r2SCAN+rVV10 gives ordered Sr₀.₇₅Ca₀.₂₅Te [Cmmm, orthorhombic] a slope of Eg versus pressure of -68.8 meV/GPa, a calculated slope of Eg versus the natural logarithm of volume of 2.60 eV, a calculated dE_g^dir/d ln V of 2.60 eV and a bulk modulus (K) of 37.8 GPa.
r2SCAN+U gives inverse weberite MnFeF₅·2H₂O a slope of Eg versus pressure of -95.2 meV/GPa, a calculated slope of Eg versus the natural logarithm of volume of 5.12 eV, a calculated dE_g^dir/d ln V of 5.12 eV, a volume scaling exponent of the magnetic moment of 0.04 and a bulk modulus (K) of 53.8 GPa.
r2SCAN+U gives Gd₄Mo₄O₁₁ [Pbam, orthorhombic] a slope of Eg versus pressure of -6.2 meV/GPa, a calculated slope of Eg versus the natural logarithm of volume of 0.81 eV, a volume scaling exponent of the magnetic moment of 0.38 and a bulk modulus (K) of 132 GPa.
r2SCAN+rVV10 gives C₃₀H₂₄CdN₄O₈ [P1̄, triclinic] a slope of Eg versus pressure of -34.4 meV/GPa, a calculated slope of Eg versus the natural logarithm of volume of 0.43 eV, a calculated dE_g^dir/d ln V of 0.36 eV and a bulk modulus (K) of 12.6 GPa.
r2SCAN+U predicts that AgMn(PO₄)₂ [P1̄, triclinic] has a slope of Eg versus pressure of -19.3 meV/GPa, a calculated slope of Eg versus the natural logarithm of volume of 0.43 eV, a calculated dE_g^dir/d ln V of 0.50 eV, a volume scaling exponent of the magnetic moment of 0.00 and a bulk modulus (K) of 22.5 GPa.
r2SCAN+rVV10 gives Sr₂SnSe₃ [C2/c, monoclinic] a slope of Eg versus pressure of -93.8 meV/GPa, a calculated slope of Eg versus the natural logarithm of volume of 4.20 eV, a calculated dE_g^dir/d ln V of 4.29 eV and a bulk modulus (K) of 44.8 GPa.
DFT-r2SCAN gives SrCaRu₂O₈ [P3̄m1, trigonal] a slope of Eg versus pressure of -11.2 meV/GPa, a calculated slope of Eg versus the natural logarithm of volume of 0.62 eV, a calculated dE_g^dir/d ln V of 0.77 eV, a volume scaling exponent of the magnetic moment of 0.06 and a bulk modulus (K) of 55.1 GPa.
r2SCAN+rVV10 predicts that C₃₀H₂₂N₄O₈ [P1̄, triclinic] has a slope of Eg versus pressure of 85.7 meV/GPa, a calculated slope of Eg versus the natural logarithm of volume of -1.42 eV, a calculated dE_g^dir/d ln V of -1.59 eV and a bulk modulus (K) of 16.6 GPa.
r2SCAN+rVV10 predicts that Th3Bi4 [I-43d] has a slope of Eg versus pressure of -16.6 meV/GPa, a calculated slope of Eg versus the natural logarithm of volume of 1.28 eV, a calculated dE_g^dir/d ln V of 0.22 eV and a bulk modulus (K) of 76.9 GPa.
DFT-r2SCAN gives Ag3SbO4 [P4122] a slope of Eg versus pressure of -18.5 meV/GPa, a calculated slope of Eg versus the natural logarithm of volume of 1.74 eV, a calculated dE_g^dir/d ln V of 0.63 eV and a bulk modulus (K) of 93.7 GPa.
DFT-r2SCAN gives hexagonal potassium fluorosilicate [P6₃mc, hexagonal] a slope of Eg versus pressure of 199 meV/GPa, a calculated slope of Eg versus the natural logarithm of volume of -6.03 eV, a calculated dE_g^dir/d ln V of -6.03 eV and a bulk modulus (K) of 30.3 GPa.
DFT-r2SCAN predicts that LuY₁₅O₂₄ [C2, monoclinic] has a slope of Eg versus pressure of 22.2 meV/GPa, a calculated slope of Eg versus the natural logarithm of volume of -3.33 eV, a calculated dE_g^dir/d ln V of -3.47 eV and a bulk modulus (K) of 150 GPa.